formula & symmetry & case & functional & result \\
\hline
monoclinic RhAsS4 & C2/m, no. 12 & conduction electrons & HSE06 + spin-orbit coupling & maximum PF/τ at 300 K with a Seebeck coefficient of at least 100 μV/K in magnitude 14 ×10¹⁰ W/(m K² s) \\
orthorhombic KSrPS4 & Pnma, no. 62 & - & r2SCAN+rVV10 & average frequency weighted by the K partial VDOS 91 cm-1; average frequency weighted by the Sr partial VDOS 107 cm-1; average frequency weighted by the P partial VDOS 415 cm-1; average frequency weighted by the S partial VDOS 230 cm-1 \\